| compound | symmetry | system | method | remark | calculated electronic band gap [eV] | measured |
|---|---|---|---|---|---|---|
| Mg3GaSn4 | Pmmm | +0.5% biaxial strain in the (001) plane | LDA | - | 0.00 | - |
| Hg2BeSTe2 | I-4m2 | - | HSE12 | - | 1.17 | - |
| VWO4 | Pmn21 | - | HSE06 | - | 0.00 | - |
| Na2CdBr4 | Cmmm | -0.75% uniaxial strain along [001] | mTASK | - | 5.35 | - |
| Ge3Sn2S2Te3 | R3m | - | PBEsol | doubtful: the gap is so narrow that the bands may be crossed or inverted | 0.12 | - |
| B2 NiMn | - | +2% uniaxial strain along [001] | r2SCAN | - | 0.00 | unstrained NiMn (L1_0, P4/mmm): band gap 0 eV (a metal, no gap) |
| C2H12F6N6Ti | C2/m | +2.4% biaxial strain in the (001) plane | evGW@r2SCAN | - | 9.07 | - |
| KCNS | Pbcm | - | HSE06@PBE | - | 5.14 | - |
| SnPSe | Pnna | -1% biaxial strain in the (001) plane | r2SCAN | - | 1.53 | - |
| C40 WSi2 | - | -1% uniaxial strain along [0001] | r2SCAN | doubtful: the gap is so narrow that the bands may be crossed or inverted | 0.09 | WSi2 (hexagonal, P6222): band gap 0.4 eV (film, thermal gap from intrinsic region above 800 K, metastable phase, sheet resistivity vs temperature) |
| ordered ZrBr2.5Cl0.5 | Amm2 | - | r2SCAN | - | 0.40 | - |
| AgCd2InSe4 | Cm | - | r2SCAN | - | 0.17 | - |
| HfSHCl | R3m | - | PBE0 | - | 3.99 | - |
| In5GaP4Sb2 | Pmm2 | -0.8% biaxial strain in the (010) plane | M06-HF | - | 5.07 | - |
| Cs2PbTe2 | Ibam | - | GW (G0W0@r2SCAN) | - | 2.60 | - |
| LiScPdGe | F-43m | - | PBEsol+DMFT | - | 0.53 | - |